Simulation summary

monoclinic ZrO₂, Mn_{Zr} defect, charge -1, spin 2, about C1 symmetry, nucleus: O with 2 Zr at 2.00 to 2.08 Å and 1 Mn at 2.18 Å, 2.18 Å from the atom with the most spin by PBEsol on HSE06 geometries => isotropic hyperfine interaction with the oxygen-17 nucleus -13.3 MHz, anisotropic ¹⁷O hyperfine coupling constant b (A∥ = a + 2b) -1.87 MHz, e²qQ/h for ¹⁷O -1.30 MHz, local spin population from Voronoi analysis 0.073 electrons
β-Ga₂O₃ (C2/m), Ag_{Ga} defect, charge +1, spin 1/2, on the Ga site with 6 O at a mean 2.00 Å, about C1 symmetry, nucleus: O with 3 Ga at 1.92 to 2.13 Å and 1 Ag at 2.04 Å, 2.7 Å from the atom with the most spin by PBEsol on HSE06 geometries => isotropic hyperfine interaction with the oxygen-17 nucleus -13.4 MHz, anisotropic ¹⁷O hyperfine coupling constant b (A∥ = a + 2b) -7.19 MHz, e²qQ/h for ¹⁷O -4.85 MHz, local spin population from Voronoi analysis 0.041 electrons